DFT results

Calculations on a Hf atom (bonded to 4 I, and to Ge of the surface) of intact adsorbed HfI4 on bare (100)-oriented germanium surface with asymmetric dimers in a primitive (2×2) pattern (surface coverage 0.78 nm⁻²) with r2SCAN ΔSCF on r2SCAN+rVV10 geometries (remark: not checked against measurements; less sure for a transition metal in a compound) yield an initial-state contribution to the Hf 4f7/2 core-level shift relative to Hf bonded to 4 I in gas-phase HfI₄ of 0.24 eV.

Calculations on a surface Hf atom (bonded to 3 O, 4 F and H; 2.2 Å below the adsorbate-free surface's top heavy atom) beside intact adsorbed trisilylamine on fluorinated monoclinic HfO₂(1̄11) with a surface F density of 18.3 × 10¹⁴ cm⁻² (surface coverage 0.76 nm⁻²) with r2SCAN ΔSCF on r2SCAN+rVV10 geometries (remark: its lab check passed, but had no case like this; the surface is metastable, as it has a lower form; a bond of the surface opens; less sure for a transition metal in a compound) yield an initial-state contribution to the substrate-referenced hafnium 4f7/2 binding-energy shift of 0.67 eV.